Computed values

crystal & symmetry & method & result \\
\hline
C$_{13}$H$_8$Co$_2$MoO$_7$ & P$\bar{1}$, #2 & r²SCAN+rVV10 & field gradient Vzz (Mo) 11.4 ×10²¹ V/m²; field gradient's asymmetry (Mo) 0.21; quadrupole coupling size (Mo) 6.06 MHz; highest NQR line (Mo) 1.80 MHz \\
BaAg2Te2Se6 & P-1 & r²SCAN+rVV10 & nearest neighbours (Te–Se) 2.58 Å; nearest neighbours (Ag–Se) 2.63 Å; nearest neighbours (Ba–Se) 3.23 Å \\